Simulation summary

Task: estimate the HSE06+D3 result for Si₂Te₃S (Cm) (remark: doubtful: it relaxed to a cell whose proportions differ from the given one's by over 8%).
Answer: mean atomic volume 35.1 Å³/atom

Q: What does HSE06 give for Be₄KSb₃ (P4/mmm)?
A: The mean atomic volume is 21.8 Å³/atom.